First-principles data

Formula & Space group & Case & Method & Remark & Result & experiment \\
\hline
OsTlOCl$_4$ & C2/m, #12 & - & mBEEF & doubtful: it includes the strain energy of another functional's geometry & enthalpy of formation -0.79 eV per atom & - \\
Ti$_8$Ta$_2$Rh & P-1, #2 & Nb$_{Ti}$ (next to 1 Rh, 1 Ta and 9 Ti), 1 in 24 & r2SCAN+rVV10 & doubtful: it includes the strain energy of another functional's geometry & substitution energy E$_{sub}$ 0.16 eV & - \\
ReFeP(010) slab & Pnma, #62 & 3.7 Å film & GGA-PBEsol & - & magnetic moment per atom 0.83 μ_B/atom & - \\
La$_5$Pt$_2$Sn & Fmmm, #69 & - & rev-vdW-DF2 & - & density of states within about 0.4 eV of the Fermi energy 1.056 states/eV per atom & - \\
In$_4$Ga$_3$AlAs$_8$ & Pm, #6 & neutral V$_{In}$ (site 1 of 4), 32-atom cell, from the pure elements & HSE & doubtful: it includes the strain energy of another functional's geometry & E$_{form}$ 4.19 eV & - \\
inverse Heusler Mn$_2$CoGa & - & - & PET-OMat-S (machine-learned potential) & - & enthalpy of formation -0.15 eV per atom & - \\
SnSiGe$_2$C & Cm, #8 & - & PET-OMAD-S (machine-learned potential) & - & isotropic shear modulus μ (Hill approximation) 40.84 GPa; modulus of elasticity (Hill average) 106.0 GPa; maximum zone-centre phonon frequency ω$_{max}$ of the modelled cell 608.8 cm^-1; formation energy referenced to the Cm phases of SnSi$_3$C and SnGe$_3$C 39.44 meV atom⁻¹; Poisson's ratio (Voigt–Reuss–Hill average) 0.298; theoretical Vickers hardness (H$_v$, empirical model) 6.167 GPa & - \\
Lu$_2$CAt$_2$ & P-3m1, #164 & two-dimensional structure, 2 layers & HSE06+D3 & - & valence band maximum below the vacuum level 4.67 eV & - \\
CaPtAl & - & film with its surfaces parallel to the (10-10) planes, about 12 Å thick (on the ordered crystal's own axes), with Zr for the outermost Ca & r²SCAN & - & work function φ 3.56 eV & - \\
RuRhNi$_2$ & I-4m2, #119 & - & GGA-PBEsol & - & density of states within about 0.2 eV of the Fermi energy 1.065 states/eV per atom; mean magnitude of the group velocity on the Fermi surface 3.399 10⁵ m/s; isotropic shear modulus μ (Hill approximation) 140.7 GPa; modulus of elasticity (Hill average) 361.6 GPa; elastic stiffness coefficient c$_{11}$ 388.4 GPa; elastic stiffness coefficient c$_{12}$ 238.8 GPa & - \\
Rb2KAg3Sb2 & R-3m & neutral K-on-Rb antisite, 32-atom cell & DFT-LDA & - & calculated max. energy gap near E$_F$ 1.115 eV; calculated energy gap between occupied and unoccupied states 1.115 eV & - \\
cotunnite hafnium oxide & - & - & HISS+SOC & - & calculated bandgap energy 5.79 eV & HfO2 (phase not stated): band gap 5.68 eV (approximate value) \\